With ωB97X-D3(BJ), we obtain for gaseous SiH2=NH⁻ (doublet, anion of: silanimine) a Hirshfeld charge summed over the atoms of the SiH2 moiety of -0.43 e, a Hirshfeld charge summed over the atoms of the NH moiety of -0.57 e, a Hirshfeld spin population of the SiH2 fragment of 0.70 and a Hirshfeld spin population of the NH fragment of 0.30. Calculations on gaseous SiH2=NH⁺ (doublet, cation of: silanimine) with ωB97X-D3(BJ) yield a Hirshfeld charge summed over the atoms of the SiH2 moiety of 0.88 e, a Hirshfeld charge summed over the atoms of the NH moiety of 0.12 e, a Hirshfeld spin population of the SiH2 fragment of 0.12 and a Hirshfeld spin population of the NH fragment of 0.88.